tetragonal Rh4W (space group I4/m) by SevenNet-l3i5 (machine-learned potential) => shear modulus (VRH average) 83.12 GPa, Hill-averaged Young's modulus 226.3 GPa, elastic tensor component C11 363.4 GPa, elastic tensor component C12 198.2 GPa, elastic tensor component C13 246.7 GPa, elastic tensor component C33 338.7 GPa
Pd2AgSn (space group P4/mmm), on the lattice of Pd2CuSn by PET-OMat-S (machine-learned potential) => shear modulus (VRH average) 56.80 GPa, Hill-averaged Young's modulus 154.9 GPa, elastic tensor component C11 235.6 GPa, elastic tensor component C12 154.7 GPa, elastic tensor component C13 171.5 GPa, elastic tensor component C33 236.7 GPa
VZr5C6 (space group C2/m) by PET-MAD-S 1.6 (machine-learned potential) => shear modulus (VRH average) 158.2 GPa, Hill-averaged Young's modulus 383.5 GPa, Hill-averaged Poisson ratio 0.212, longitudinal sound speed in the polycrystalline material 8.187 km s⁻¹, aggregate shear-wave velocity VS 4.947 km s⁻¹, ΘD (elastic) 703.5 K
monoclinic AlBa4InSb2Sn2 (space group Pm) by PET-OMAD-S (machine-learned potential) => shear modulus (VRH average) 15.14 GPa, Hill-averaged Young's modulus 38.35 GPa, Hill-averaged Poisson ratio 0.266, longitudinal sound speed in the polycrystalline material 2.962 km s⁻¹, aggregate shear-wave velocity VS 1.672 km s⁻¹, ΘD (elastic) 167.8 K
Sr3Y4O9 (space group R3) by MACE-MPA-0 (machine-learned potential) => shear modulus (VRH average) 47.13 GPa, Hill-averaged Young's modulus 123.3 GPa, elastic tensor component C11 186.4 GPa, elastic tensor component C12 88.99 GPa, elastic tensor component C13 51.41 GPa, elastic tensor component C33 207.5 GPa
rhombohedral LaO6Pb2Ta (space group R-3) by PBEsol => shear modulus (VRH average) 41.08 GPa, Hill-averaged Young's modulus 109.1 GPa, elastic tensor component C11 174.9 GPa, elastic tensor component C12 102.2 GPa, elastic tensor component C13 68.08 GPa
tetragonal GeMgS2 (space group P4/mmm) by vdW-DF-cx => shear modulus (VRH average) 48.58 GPa, Hill-averaged Young's modulus 118.2 GPa, elastic tensor component C11 136.2 GPa, elastic tensor component C12 56.73 GPa, elastic tensor component C13 17.26 GPa, elastic tensor component C33 169.9 GPa
cubic PtSnY (space group F-43m) by MACE-MPA-0 (machine-learned potential) => shear modulus (VRH average) 16.23 GPa, Hill-averaged Young's modulus 44.78 GPa, elastic tensor component C11 89.23 GPa, elastic tensor component C12 48.04 GPa, elastic tensor component C44 13.84 GPa, Hill-averaged Poisson ratio 0.379